Relaxed structures from a DFT study of Sc on Hf's site next to interstitial H in HfO2 (P21/c)

They can include metastable forms and reference structures, such as a clean host or a free molecule. Learned potentials proposed many of the starting structures, and made any amorphous part.

A periodic cell (HHf47O96Sc, charge +1, net moment 1 μB), relaxed in HSE06:
145
Lattice="-4.2463 10.3485 -5.2284 4.2463 10.3485 5.2284 11.134 -5.1742 -5.2284" pbc="T T T"
Hf 7.791 7.537 -8.938
O 6.21 6.434 -7.962
O 6.683 3.923 -7.736
O 6.69 9.104 -7.735
O 8.533 6.898 -7.067
O 8.52 1.718 -7.043
O 3.406 6.874 -7.048
Hf 5.114 2.802 -6.759
Hf -0.009 7.972 -6.755
Hf 5.119 7.969 -6.757
Hf 7.337 0.215 -6.324
Hf 2.216 5.386 -6.309
Hf 7.33 5.404 -6.33
Hf 2.238 10.537 -6.308
Hf 7.326 10.569 -6.294
O 9.072 -0.864 -6.03
O 3.92 4.28 -6.004
O 9.045 4.322 -6.034
O -1.189 9.479 -6.033
O 3.935 9.452 -6.01
O 9.053 9.482 -6.043
O 10.891 6.527 -5.357
O 10.9 -3.831 -5.345
O 5.775 1.334 -5.343
O 10.9 1.37 -5.334
O 0.645 6.497 -5.335
O 5.763 6.507 -5.345
O 0.657 11.639 -5.348
O 5.753 11.678 -5.328
O 10.887 11.685 -5.337
O 6.252 3.85 -5.126
O 1.127 8.995 -5.106
O 6.246 9.018 -5.107
O 8.086 0.878 -4.434
O 2.96 6.057 -4.422
O 8.076 6.068 -4.444
O -2.165 11.219 -4.43
O 2.962 11.205 -4.423
O 8.079 11.226 -4.426
Hf 9.776 -0.218 -4.129
Hf 4.681 4.967 -4.143
Hf 9.78 4.991 -4.148
Hf -0.449 10.128 -4.144
Hf 4.672 10.122 -4.121
Hf 9.798 10.136 -4.147
Hf 9.799 15.305 -4.15
Hf 6.917 2.384 -3.718
Hf 11.963 2.457 -3.653
Hf 1.773 7.541 -3.696
Hf 6.899 7.554 -3.694
Hf 12.016 7.551 -3.714
Hf 1.782 12.715 -3.707
Hf 6.897 12.723 -3.694
Hf 12.019 12.723 -3.705
O -1.655 13.874 -3.475
O 8.611 -1.706 -3.407
O 8.627 3.467 -3.417
O -1.642 8.642 -3.415
O 3.479 8.617 -3.382
O 8.614 8.644 -3.409
O 3.5 13.797 -3.419
O 8.612 13.82 -3.411
O 3.476 3.509 -3.348
O 5.329 1.263 -2.733
O 10.437 1.26 -2.722
O 0.18 6.439 -2.728
O 5.328 6.428 -2.723
O 10.452 6.43 -2.729
O 0.2 11.606 -2.741
O 5.331 11.598 -2.718
O 10.454 11.604 -2.729
O 5.332 16.779 -2.725
O 5.812 -1.253 -2.502
O 0.654 3.935 -2.506
O 5.823 3.915 -2.522
O 10.931 3.916 -2.496
O 0.68 9.085 -2.49
O 5.8 9.087 -2.487
O 10.934 9.092 -2.506
O 0.718 14.245 -2.501
O 5.805 14.266 -2.494
O 2.526 1.744 -1.783
O 7.635 1.708 -1.817
O 12.744 1.728 -1.806
O 7.649 6.883 -1.817
O 12.761 6.89 -1.82
O 2.525 12.048 -1.818
O 7.647 12.056 -1.814
O 2.536 17.234 -1.81
O 2.523 6.802 -1.749
Hf 4.316 2.721 -1.556
Hf -0.887 13.173 -1.558
Hf -0.914 2.788 -1.537
Hf 9.344 2.798 -1.511
Hf -0.923 8.011 -1.53
Hf 4.244 7.966 -1.505
Hf 9.36 7.978 -1.528
Hf 4.236 13.143 -1.527
Hf 1.335 0.212 -1.085
Hf 1.193 5.41 -1.138
Hf 6.466 5.386 -1.087
Hf 11.587 5.394 -1.076
Hf 1.334 10.57 -1.088
Hf 6.461 10.567 -1.08
Hf 1.33 15.742 -1.092
O 2.992 4.278 -0.785
O 8.182 4.301 -0.798
O 13.308 4.305 -0.814
O 3.039 9.454 -0.793
O 8.174 9.471 -0.79
O 3.053 14.645 -0.806
O 4.896 6.495 -0.112
O 10.014 6.508 -0.109
O 4.886 11.67 -0.106
O 5.378 3.799 0.058
O 10.493 3.843 0.116
O 0.252 3.869 0.109
O 0.216 9.047 0.123
O 5.364 9.013 0.118
O 10.497 9.018 0.11
O 0.232 14.202 0.103
O 5.366 14.182 0.12
O 0.241 19.37 0.107
O 7.196 6.037 0.806
O 12.337 6.059 0.791
O 2.068 11.213 0.805
O 7.216 11.248 0.809
O 2.071 16.402 0.794
O 1.99 5.914 0.917
Sc 3.982 4.966 1.129
Hf 8.92 4.958 1.093
Hf 3.792 10.131 1.084
Hf 8.923 10.125 1.079
Hf 3.775 15.303 1.062
H 1.745 5.107 1.411
Hf 6.024 7.544 1.537
Hf 11.142 7.542 1.529
Hf 6.023 12.728 1.536
O 2.61 8.588 1.78
O 7.74 8.641 1.817
O 2.604 13.802 1.804
O 4.478 6.44 2.531
O 4.463 11.615 2.501
O 4.91 9.103 2.723
Hf 3.354 7.96 3.696

A periodic cell (HHf47O96Sc), relaxed in HSE06:
145
Lattice="-4.2463 10.3485 -5.2284 4.2463 10.3485 5.2284 11.134 -5.1742 -5.2284" pbc="T T T"
Hf 7.798 7.539 -8.927
O 6.211 6.433 -7.962
O 6.688 3.92 -7.736
O 6.689 9.109 -7.731
O 8.533 6.878 -7.054
O 8.534 1.705 -7.048
O 3.402 6.886 -7.042
Hf 5.115 2.805 -6.759
Hf -0.013 7.974 -6.756
Hf 5.115 7.979 -6.758
Hf 7.339 0.217 -6.318
Hf 2.215 5.39 -6.31
Hf 7.336 5.392 -6.325
Hf 2.21 10.563 -6.314
Hf 7.325 10.571 -6.291
O 9.064 -0.871 -6.029
O 3.933 4.304 -6.027
O 9.051 4.296 -6.031
O -1.198 9.468 -6.026
O 3.93 9.471 -6.024
O 9.042 9.478 -6.015
O 10.899 -3.843 -5.349
O 5.773 1.334 -5.345
O 10.943 1.346 -5.334
O 0.646 6.505 -5.34
O 5.766 6.509 -5.346
O 10.893 6.521 -5.348
O 0.635 11.669 -5.345
O 5.757 11.684 -5.331
O 10.888 11.678 -5.341
O 6.249 3.845 -5.122
O 1.121 9.01 -5.106
O 6.24 9.021 -5.11
O 8.091 0.886 -4.436
O 2.95 6.045 -4.408
O 8.077 6.06 -4.441
O -2.164 11.226 -4.436
O 2.953 11.212 -4.426
O 8.078 11.227 -4.418
Hf 9.782 4.981 -4.153
Hf 9.807 15.304 -4.153
Hf 9.792 -0.212 -4.145
Hf 4.675 4.959 -4.141
Hf -0.45 10.133 -4.143
Hf 4.664 10.129 -4.133
Hf 9.798 10.135 -4.14
Hf 6.896 2.378 -3.704
Hf 11.965 2.441 -3.668
Hf 1.77 7.548 -3.688
Hf 6.895 7.552 -3.697
Hf 12.019 7.551 -3.709
Hf 1.776 12.721 -3.704
Hf 6.897 12.727 -3.694
Hf 12.031 12.719 -3.705
O 8.618 -1.706 -3.414
O 3.493 3.458 -3.42
O 8.619 3.47 -3.411
O -1.632 8.635 -3.411
O 3.489 8.623 -3.401
O 8.614 8.639 -3.409
O 3.509 13.798 -3.42
O 8.618 13.815 -3.417
O -1.674 13.873 -3.397
O 5.335 1.254 -2.733
O 10.437 1.263 -2.724
O 0.206 6.418 -2.732
O 5.324 6.433 -2.729
O 10.455 6.426 -2.728
O 0.199 11.603 -2.734
O 5.331 11.6 -2.724
O 10.46 11.606 -2.727
O 5.336 16.778 -2.727
O 5.81 -1.258 -2.498
O 0.677 3.912 -2.506
O 5.807 3.923 -2.517
O 10.937 3.914 -2.504
O 0.679 9.09 -2.492
O 5.805 9.09 -2.496
O 10.932 9.092 -2.502
O 0.717 14.236 -2.498
O 5.812 14.269 -2.496
O 2.516 1.706 -1.821
O 7.639 1.715 -1.812
O 12.744 1.725 -1.805
O 7.648 6.883 -1.821
O 12.764 6.893 -1.816
O 2.525 12.055 -1.813
O 7.644 12.064 -1.811
O 2.535 17.227 -1.817
O 2.495 6.898 -1.742
Hf -0.896 13.181 -1.552
Hf -0.9 2.793 -1.533
Hf 4.231 2.815 -1.522
Hf 9.343 2.803 -1.518
Hf -0.891 7.975 -1.526
Hf 4.238 7.973 -1.51
Hf 9.359 7.976 -1.527
Hf 4.236 13.148 -1.529
Hf 1.333 0.212 -1.094
Hf 1.34 5.339 -1.126
Hf 6.458 5.388 -1.088
Hf 11.593 5.393 -1.08
Hf 1.332 10.575 -1.089
Hf 6.462 10.562 -1.087
Hf 1.328 15.736 -1.104
O 3.062 4.304 -0.81
O 8.19 4.312 -0.804
O 13.314 4.302 -0.822
O 3.053 9.485 -0.804
O 8.18 9.472 -0.798
O 3.055 14.648 -0.807
O 4.911 6.514 -0.116
O 10.021 6.51 -0.111
O 4.888 11.674 -0.111
O 0.245 3.849 0.113
O 5.429 3.812 0.08
O 10.498 3.846 0.112
O 0.224 9.038 0.119
O 5.364 9.021 0.116
O 10.497 9.021 0.116
O 0.233 14.202 0.109
O 5.366 14.188 0.113
O 0.242 19.359 0.107
O 7.21 6.046 0.801
O 12.338 6.053 0.793
O 2.066 11.213 0.81
O 7.207 11.222 0.795
O 2.076 16.401 0.788
O 1.997 5.89 0.945
Sc 3.956 4.925 1.064
Hf 8.922 4.961 1.089
Hf 3.79 10.13 1.081
Hf 8.922 10.131 1.09
Hf 3.786 15.307 1.071
H 1.769 5.087 1.459
Hf 6.016 7.536 1.531
Hf 11.147 7.547 1.529
Hf 6.026 12.712 1.522
O 2.615 8.576 1.767
O 7.737 8.64 1.818
O 2.608 13.808 1.809
O 4.475 6.43 2.519
O 4.444 11.605 2.495
O 4.91 9.096 2.721
Hf 3.359 7.948 3.688

A periodic cell (HHf47O96Sc, charge -2), relaxed in HSE06:
145
Lattice="-4.2463 10.3485 -5.2284 4.2463 10.3485 5.2284 11.134 -5.1742 -5.2284" pbc="T T T"
Sc 7.833 7.538 -8.93
O 6.21 6.458 -7.918
O 6.69 3.951 -7.715
O 6.684 9.129 -7.712
O 8.764 6.665 -7.221
O 8.525 1.699 -7.04
O 3.4 6.884 -7.033
Hf -0.016 7.976 -6.754
Hf 5.134 2.835 -6.747
Hf 5.191 7.957 -6.725
Hf 7.339 0.207 -6.308
Hf 2.224 5.401 -6.304
Hf 7.372 5.543 -6.27
Hf 2.221 10.554 -6.316
Hf 7.33 10.563 -6.315
O 9.032 -0.905 -6.009
O 3.887 4.259 -6.001
O 9.048 4.28 -5.983
O -1.209 9.442 -6.03
O 3.909 9.46 -6.016
O 9.048 9.452 -6.031
H 7.344 7.472 -5.804
O 10.866 -3.873 -5.369
O 5.77 1.321 -5.351
O 0.642 11.682 -5.358
O 10.89 1.338 -5.335
O 5.544 6.434 -5.275
O 0.623 6.509 -5.345
O 10.904 6.5 -5.338
O 5.772 11.708 -5.336
O 10.891 11.681 -5.345
O 6.221 3.825 -5.1
O 1.105 9.022 -5.105
O 6.169 9.117 -5.074
O -2.137 11.243 -4.523
O 8.084 0.863 -4.427
O 2.897 6.014 -4.391
O 2.951 11.248 -4.442
O 8.098 11.236 -4.433
O 8.029 5.909 -4.309
Hf 9.803 10.127 -4.151
Hf 9.819 -0.244 -4.127
Hf 4.662 4.95 -4.118
Hf 9.804 4.933 -4.127
Hf 4.643 10.145 -4.123
Hf -0.485 10.154 -4.147
Hf 9.838 15.346 -4.114
Hf 6.901 7.542 -3.818
Hf 6.905 2.368 -3.711
Hf 12.027 2.366 -3.699
Hf 1.754 7.544 -3.687
Hf 12.025 7.546 -3.703
Hf 1.779 12.735 -3.71
Hf 6.92 12.732 -3.696
Hf 12.018 12.734 -3.685
O 8.622 8.619 -3.45
O 8.619 -1.707 -3.382
O 3.473 3.439 -3.4
O 8.644 3.412 -3.408
O -1.648 8.649 -3.396
O 3.463 8.644 -3.401
O -1.612 13.845 -3.406
O 3.498 13.828 -3.411
O 8.62 13.841 -3.399
O 5.332 1.251 -2.743
O 10.458 1.266 -2.725
O 0.189 6.422 -2.721
O 5.319 6.432 -2.71
O 10.457 6.429 -2.73
O 0.266 11.603 -2.749
O 5.336 11.622 -2.729
O 10.457 11.608 -2.732
O 5.329 16.784 -2.732
O 5.795 -1.258 -2.497
O 0.679 3.91 -2.506
O 5.803 3.912 -2.49
O 10.937 3.92 -2.487
O 0.664 9.09 -2.48
O 5.791 9.099 -2.5
O 10.92 9.092 -2.501
O 0.708 14.267 -2.498
O 5.81 14.277 -2.496
O 2.526 1.69 -1.848
O 7.638 1.712 -1.809
O 12.777 1.705 -1.818
O 2.508 6.889 -1.806
O 7.638 6.898 -1.835
O 12.772 6.878 -1.822
O 2.544 12.055 -1.82
O 7.66 12.053 -1.826
O 2.521 17.218 -1.829
Hf -0.905 13.136 -1.573
Hf -0.883 2.798 -1.506
Hf 4.228 2.797 -1.529
Hf 9.358 2.799 -1.519
Hf -0.911 7.995 -1.508
Hf 4.241 7.969 -1.536
Hf 9.343 7.962 -1.543
Hf 4.241 13.16 -1.528
Hf 1.33 0.229 -1.082
Hf 1.318 5.379 -1.079
Hf 6.466 5.411 -1.106
Hf 11.598 5.393 -1.075
Hf 1.339 10.57 -1.091
Hf 6.466 10.565 -1.104
Hf 1.327 15.737 -1.083
O 3.048 4.297 -0.804
O 8.182 4.306 -0.805
O 13.297 4.288 -0.778
O 3.051 9.47 -0.794
O 8.18 9.471 -0.813
O 3.041 14.644 -0.791
O 4.896 6.514 -0.112
O 10.019 6.508 -0.118
O 4.894 11.674 -0.126
O 5.366 3.849 0.113
O 0.223 3.858 0.089
O 10.497 3.859 0.124
O 0.256 9.016 0.126
O 5.368 9.019 0.115
O 10.487 9.013 0.12
O 0.245 14.198 0.119
O 5.345 14.186 0.115
O 0.238 19.362 0.122
O 2.082 6.063 0.791
O 7.212 6.063 0.784
O 12.34 6.062 0.804
O 2.091 11.239 0.792
O 7.206 11.219 0.781
O 2.075 16.415 0.797
Hf 3.791 4.953 1.088
Hf 8.928 4.971 1.084
Hf 3.796 10.13 1.083
Hf 8.922 10.131 1.079
Hf 3.786 15.307 1.091
Hf 6.016 7.545 1.527
Hf 11.167 7.552 1.548
Hf 6.017 12.713 1.518
O 7.73 8.641 1.811
O 2.601 8.65 1.826
O 2.599 13.825 1.829
O 4.445 6.428 2.501
O 4.446 11.606 2.486
O 4.918 9.083 2.726
Hf 3.347 7.985 3.71

A periodic cell (HHf47O96Sc, charge +1, net moment 1 μB), relaxed in DD-r2SCAN (22% exact exchange):
145
Lattice="-4.2408 10.328 -5.2028 4.2408 10.328 5.2028 11.0645 -5.164 -5.2028" pbc="T T T"
Hf 7.729 7.524 -8.892
O 6.15 6.419 -7.918
O 6.635 3.917 -7.704
O 6.644 9.088 -7.702
O 8.441 1.737 -6.989
O 3.354 6.883 -6.995
O 8.455 6.902 -7.011
Hf 5.071 2.792 -6.726
Hf 5.077 7.949 -6.724
Hf -0.027 7.952 -6.722
Hf 7.282 0.211 -6.293
Hf 2.186 5.372 -6.28
Hf 7.274 5.389 -6.298
Hf 2.208 10.511 -6.278
Hf 7.27 10.545 -6.261
O 9.03 -0.838 -6.021
O 3.902 4.297 -5.999
O 8.998 4.335 -6.022
O -1.183 9.485 -6.026
O 3.915 9.456 -6
O 9.004 9.483 -6.027
O 10.825 -3.821 -5.313
O 5.725 1.332 -5.312
O 10.822 1.369 -5.301
O 0.62 6.486 -5.304
O 5.714 6.497 -5.313
O 10.817 6.515 -5.323
O 0.633 11.618 -5.318
O 5.703 11.657 -5.296
O 10.812 11.664 -5.304
O 6.213 3.838 -5.106
O 1.113 8.975 -5.088
O 6.207 8.997 -5.086
O 8.018 0.853 -4.392
O 2.918 6.022 -4.383
O 8.007 6.032 -4.401
O -2.183 11.173 -4.388
O 2.919 11.161 -4.383
O 8.012 11.183 -4.384
Hf 9.719 -0.215 -4.108
Hf 4.648 4.957 -4.125
Hf 9.722 4.985 -4.126
Hf -0.456 10.111 -4.123
Hf 4.639 10.105 -4.1
Hf 9.739 10.118 -4.124
Hf 9.742 15.278 -4.129
Hf 6.872 2.381 -3.702
Hf 1.752 7.529 -3.679
Hf 6.852 7.541 -3.675
Hf 11.946 7.539 -3.695
Hf 1.761 12.692 -3.689
Hf 6.851 12.701 -3.675
Hf 11.948 12.701 -3.687
Hf 11.896 2.455 -3.637
O -1.64 13.82 -3.467
O 8.576 -1.725 -3.41
O 8.591 3.438 -3.419
O 3.471 3.47 -3.363
O -1.628 8.603 -3.417
O 3.466 8.581 -3.383
O 8.576 8.604 -3.409
O 3.488 13.747 -3.421
O 8.576 13.769 -3.414
O 5.291 1.255 -2.715
O 10.374 1.255 -2.704
O 0.161 6.427 -2.71
O 5.287 6.411 -2.705
O 10.387 6.415 -2.71
O 0.185 11.579 -2.722
O 5.291 11.571 -2.699
O 10.389 11.578 -2.71
O 5.292 16.743 -2.706
O 5.783 -1.249 -2.496
O 0.651 3.932 -2.501
O 5.793 3.91 -2.513
O 10.875 3.912 -2.488
O 0.676 9.068 -2.483
O 5.77 9.07 -2.479
O 10.88 9.076 -2.498
O 0.716 14.218 -2.49
O 5.776 14.239 -2.488
O 7.578 1.725 -1.789
O 12.664 1.743 -1.779
O 7.59 6.89 -1.787
O 12.679 6.899 -1.79
O 2.493 12.043 -1.79
O 7.588 12.054 -1.784
O 2.501 17.222 -1.78
O 2.489 1.777 -1.744
O 2.493 6.805 -1.726
Hf 4.296 2.709 -1.551
Hf -0.91 2.779 -1.529
Hf 9.295 2.789 -1.503
Hf 4.219 7.946 -1.497
Hf -0.923 7.994 -1.522
Hf 9.312 7.958 -1.52
Hf -0.888 13.144 -1.549
Hf 4.212 13.113 -1.519
Hf 1.325 0.209 -1.08
Hf 1.173 5.403 -1.134
Hf 6.428 5.372 -1.081
Hf 11.525 5.38 -1.071
Hf 1.323 10.545 -1.082
Hf 6.424 10.541 -1.074
Hf 1.319 15.706 -1.085
O 2.989 4.3 -0.809
O 8.154 4.313 -0.813
O 13.256 4.317 -0.829
O 3.036 9.454 -0.805
O 8.147 9.473 -0.804
O 3.051 14.637 -0.82
O 4.862 6.481 -0.108
O 9.957 6.496 -0.103
O 4.856 11.648 -0.1
O 5.353 3.788 0.053
O 10.448 3.833 0.11
O 0.263 3.86 0.105
O 0.222 9.026 0.117
O 5.344 8.991 0.113
O 10.454 8.997 0.104
O 0.238 14.171 0.099
O 5.348 14.152 0.114
O 0.248 19.33 0.1
O 7.146 6.001 0.823
O 12.264 6.024 0.806
O 2.046 11.169 0.822
O 7.165 11.198 0.829
O 2.048 16.347 0.811
O 1.974 5.891 0.925
Sc 3.96 4.955 1.131
Hf 8.881 4.95 1.089
Hf 3.778 10.114 1.08
Hf 8.884 10.106 1.074
Hf 3.761 15.275 1.057
H 1.716 5.093 1.415
Hf 5.996 7.531 1.53
Hf 11.091 7.529 1.521
Hf 5.999 12.707 1.527
O 2.618 8.549 1.753
O 7.723 8.597 1.788
O 2.613 13.752 1.777
O 4.456 6.424 2.526
O 4.444 11.589 2.496
O 4.901 9.086 2.706
Hf 3.35 7.941 3.679

A periodic cell (HHf47O96Sc), relaxed in DD-r2SCAN (22% exact exchange):
145
Lattice="-4.2408 10.328 -5.2028 4.2408 10.328 5.2028 11.0645 -5.164 -5.2028" pbc="T T T"
Hf 7.732 7.525 -8.883
O 6.15 6.417 -7.917
O 6.639 3.914 -7.702
O 6.643 9.094 -7.698
O 8.457 1.722 -6.994
O 3.351 6.892 -6.988
O 8.455 6.884 -7
Hf 5.071 2.796 -6.724
Hf -0.031 7.955 -6.722
Hf 5.072 7.96 -6.724
Hf 7.283 0.213 -6.286
Hf 2.184 5.376 -6.278
Hf 7.279 5.378 -6.293
Hf 2.179 10.538 -6.283
Hf 7.268 10.547 -6.259
O 9.017 -0.849 -6.017
O 3.91 4.315 -6.014
O 9.003 4.307 -6.018
O -1.195 9.47 -6.014
O 3.907 9.472 -6.012
O 8.994 9.479 -6.003
O 10.823 -3.834 -5.317
O 5.722 1.333 -5.313
O 10.867 1.343 -5.301
O 0.621 6.494 -5.308
O 5.716 6.498 -5.313
O 10.817 6.509 -5.316
O 0.61 11.648 -5.313
O 5.706 11.663 -5.299
O 10.813 11.656 -5.308
O 6.209 3.835 -5.101
O 1.107 8.99 -5.086
O 6.201 9 -5.089
O 8.023 0.864 -4.395
O 2.908 6.012 -4.367
O 8.009 6.026 -4.399
O -2.182 11.181 -4.395
O 2.911 11.168 -4.385
O 8.011 11.185 -4.377
Hf 9.734 -0.208 -4.124
Hf 4.641 4.953 -4.119
Hf 9.724 4.973 -4.13
Hf -0.458 10.116 -4.121
Hf 4.63 10.111 -4.111
Hf 9.739 10.118 -4.119
Hf 9.748 15.277 -4.132
Hf 6.849 2.376 -3.684
Hf 11.898 2.438 -3.652
Hf 1.749 7.536 -3.67
Hf 6.849 7.539 -3.678
Hf 11.948 7.539 -3.69
Hf 1.755 12.699 -3.686
Hf 6.85 12.705 -3.676
Hf 11.96 12.697 -3.686
O 8.581 -1.724 -3.414
O 3.481 3.43 -3.421
O 8.581 3.441 -3.411
O -1.62 8.596 -3.412
O 3.475 8.585 -3.401
O 8.577 8.601 -3.41
O 3.496 13.749 -3.421
O -1.66 13.821 -3.397
O 8.58 13.767 -3.417
O 5.293 1.25 -2.713
O 10.374 1.258 -2.705
O 0.19 6.403 -2.712
O 5.284 6.418 -2.709
O 10.389 6.412 -2.709
O 0.184 11.578 -2.714
O 5.291 11.575 -2.704
O 10.394 11.581 -2.707
O 5.295 16.743 -2.708
O 5.781 -1.253 -2.49
O 0.672 3.906 -2.499
O 5.778 3.918 -2.509
O 10.881 3.909 -2.496
O 0.674 9.074 -2.484
O 5.775 9.074 -2.488
O 10.878 9.076 -2.493
O 0.712 14.21 -2.489
O 5.782 14.243 -2.488
O 2.484 1.723 -1.793
O 7.582 1.731 -1.784
O 12.664 1.74 -1.779
O 7.591 6.891 -1.792
O 12.682 6.901 -1.788
O 2.492 12.051 -1.784
O 7.587 12.061 -1.783
O 2.502 17.214 -1.787
O 2.463 6.905 -1.715
Hf -0.899 2.785 -1.524
Hf 4.207 2.805 -1.514
Hf 9.295 2.795 -1.509
Hf -0.889 7.956 -1.518
Hf 4.213 7.954 -1.501
Hf 9.31 7.957 -1.518
Hf 4.212 13.119 -1.52
Hf -0.895 13.15 -1.543
Hf 1.322 0.207 -1.088
Hf 1.33 5.327 -1.121
Hf 6.422 5.374 -1.082
Hf 11.531 5.379 -1.075
Hf 6.425 10.537 -1.08
Hf 1.32 10.55 -1.083
Hf 1.317 15.701 -1.098
O 3.057 4.315 -0.825
O 8.162 4.324 -0.817
O 13.259 4.313 -0.836
O 3.05 9.487 -0.817
O 8.152 9.474 -0.812
O 3.052 14.639 -0.821
O 4.882 6.504 -0.11
O 9.965 6.499 -0.104
O 4.857 11.653 -0.104
O 0.252 3.84 0.109
O 5.408 3.801 0.076
O 10.453 3.836 0.107
O 0.23 9.017 0.113
O 5.345 9.001 0.111
O 10.453 9 0.111
O 0.238 14.171 0.105
O 5.347 14.157 0.109
O 0.246 19.318 0.102
O 7.162 6.013 0.817
O 12.266 6.021 0.808
O 2.042 11.169 0.826
O 7.159 11.178 0.811
O 2.053 16.347 0.805
O 1.981 5.868 0.954
Sc 3.938 4.919 1.061
Hf 8.882 4.954 1.085
Hf 3.776 10.113 1.078
Hf 8.882 10.114 1.086
Hf 3.772 15.28 1.068
H 1.746 5.072 1.463
Hf 5.988 7.524 1.524
Hf 11.096 7.535 1.522
Hf 5.999 12.69 1.515
O 2.621 8.538 1.74
O 7.719 8.601 1.791
O 2.615 13.76 1.783
O 4.454 6.415 2.513
O 4.423 11.58 2.489
O 4.9 9.08 2.703
Hf 3.355 7.929 3.671

A periodic cell (HHf47O96Sc, charge -2), relaxed in DD-r2SCAN (22% exact exchange):
145
Lattice="-4.2408 10.328 -5.2028 4.2408 10.328 5.2028 11.0645 -5.164 -5.2028" pbc="T T T"
Sc 7.761 7.523 -8.89
O 6.152 6.444 -7.868
O 6.642 3.945 -7.68
O 6.633 9.102 -7.678
O 8.699 6.646 -7.19
O 8.448 1.713 -6.99
O 3.342 6.89 -6.983
Hf 5.091 2.825 -6.714
Hf 5.127 7.943 -6.697
Hf -0.036 7.955 -6.722
Hf 7.282 0.203 -6.279
Hf 2.188 5.384 -6.274
Hf 2.183 10.53 -6.287
Hf 7.273 10.532 -6.285
Hf 7.322 5.527 -6.229
O 8.984 -0.884 -6
O 3.864 4.273 -5.993
O 8.994 4.281 -5.96
O -1.208 9.442 -6.022
O 8.999 9.448 -6.019
O 3.879 9.461 -6.008
H 7.358 7.446 -5.713
O 10.79 -3.863 -5.337
O 5.72 1.321 -5.32
O 10.813 1.335 -5.304
O 5.506 6.433 -5.253
O 0.598 6.498 -5.313
O 10.824 6.485 -5.306
O 0.614 11.661 -5.328
O 5.72 11.681 -5.304
O 10.815 11.658 -5.314
O 6.181 3.817 -5.082
O 1.088 9.002 -5.085
O 6.122 9.089 -5.062
O -2.153 11.202 -4.495
O 8.016 0.838 -4.388
O 2.858 5.985 -4.356
O 2.907 11.202 -4.403
O 8.029 11.188 -4.393
O 7.953 5.856 -4.247
Hf 9.759 -0.242 -4.108
Hf 4.629 4.944 -4.101
Hf 9.742 4.922 -4.101
Hf -0.496 10.138 -4.127
Hf 4.611 10.126 -4.105
Hf 9.745 10.108 -4.13
Hf 9.781 15.319 -4.091
Hf 6.859 7.527 -3.797
Hf 6.859 2.366 -3.694
Hf 11.954 2.361 -3.681
Hf 1.732 7.533 -3.67
Hf 11.952 7.532 -3.686
Hf 1.757 12.71 -3.694
Hf 6.874 12.707 -3.678
Hf 11.946 12.712 -3.668
O 8.574 -1.724 -3.387
O 3.461 3.413 -3.407
O 8.612 3.372 -3.409
O -1.639 8.615 -3.393
O 3.45 8.606 -3.404
O 8.587 8.579 -3.448
O -1.603 13.799 -3.407
O 3.485 13.776 -3.413
O 8.584 13.791 -3.402
O 5.29 1.245 -2.725
O 10.393 1.253 -2.705
O 0.172 6.407 -2.703
O 5.277 6.413 -2.694
O 10.392 6.412 -2.709
O 0.253 11.576 -2.732
O 5.295 11.595 -2.712
O 10.39 11.582 -2.714
O 5.285 16.745 -2.714
O 5.763 -1.255 -2.492
O 0.674 3.904 -2.501
O 5.773 3.904 -2.485
O 10.883 3.911 -2.478
O 0.658 9.072 -2.473
O 5.763 9.081 -2.497
O 10.868 9.075 -2.494
O 0.702 14.238 -2.491
O 5.779 14.248 -2.489
O 2.493 1.707 -1.827
O 7.578 1.728 -1.78
O 12.694 1.717 -1.791
O 2.477 6.893 -1.782
O 7.581 6.906 -1.801
O 12.69 6.883 -1.796
O 2.511 12.049 -1.793
O 7.602 12.049 -1.799
O 2.488 17.203 -1.805
Hf -0.906 13.103 -1.568
Hf -0.883 2.789 -1.501
Hf 4.203 2.788 -1.524
Hf 9.308 2.785 -1.511
Hf 4.218 7.948 -1.531
Hf 9.295 7.943 -1.534
Hf -0.909 7.974 -1.499
Hf 4.216 13.128 -1.521
Hf 1.318 0.225 -1.081
Hf 1.306 5.365 -1.076
Hf 6.429 5.394 -1.103
Hf 11.537 5.376 -1.07
Hf 1.326 10.543 -1.086
Hf 6.428 10.539 -1.101
Hf 1.314 15.701 -1.079
O 3.043 4.307 -0.82
O 8.154 4.316 -0.822
O 13.244 4.297 -0.791
O 3.047 9.469 -0.809
O 8.152 9.474 -0.829
O 3.037 14.634 -0.807
O 4.865 6.501 -0.109
O 9.964 6.495 -0.111
O 4.862 11.653 -0.121
O 0.227 3.847 0.083
O 5.346 3.839 0.105
O 10.451 3.845 0.119
O 0.261 8.993 0.121
O 5.348 8.998 0.106
O 10.44 8.991 0.113
O 0.25 14.164 0.112
O 5.325 14.156 0.107
O 0.243 19.321 0.116
O 2.06 6.031 0.802
O 7.163 6.025 0.799
O 12.268 6.028 0.819
O 2.067 11.195 0.805
O 7.157 11.176 0.794
O 2.053 16.363 0.809
Hf 3.777 4.945 1.081
Hf 8.887 4.96 1.078
Hf 3.78 10.11 1.077
Hf 8.881 10.113 1.073
Hf 3.77 15.279 1.086
Hf 5.988 7.53 1.516
Hf 11.108 7.537 1.536
Hf 5.99 12.69 1.508
O 2.606 8.612 1.8
O 7.711 8.601 1.781
O 2.604 13.776 1.8
O 4.423 6.411 2.493
O 4.423 11.579 2.477
O 4.907 9.065 2.705
Hf 3.342 7.964 3.692
